Computed values

VSiC2 (space group Pm) was studied in DFT-PBE, where its magnetic moment equals 0.06 μ_B/atom.